* ordered ThSe0.5S2.5 in Pm, No. 6, atomically thin sheet, 1 ML: r2SCAN+rVV10 (remark: doubtful) electron effective mass m* 0.39 m_e